DFT results

reaction Al(CH3CH(CH2)CH3)2(acac)* → Al(CH3CH(CH2)CH3)(acac)* + CH3CH(CH2)CH3* on Al-terminated NiAl(100), acac: acetylacetonate
functional: rev-vdW-DF2
Al-C distance in the transition state (breaking bond): 2.18 Å
magnitude of the transition state's imaginary frequency (rigid slab): 47 cm-1
net Bader charge on the adsorbate in the transition state: -1.99 e
zero-point correction to the forward barrier: 0.00 eV